Computed values

Compound & Case & Theory & Minimum nonbonded H(ads)···O(surf) distance [Å] & Largest adsorption-induced change in C-H bond length [Å] & Maximum change in C–C bond length upon adsorption [Å] \\
\hline
C2H6 adsorbed on α-cristobalite SiO2(101) with 4.9 single silanols per nm² & coverage 0.61 per nm², intact & r2SCAN+rVV10 & 2.71 & 0.001 & 0.000 \\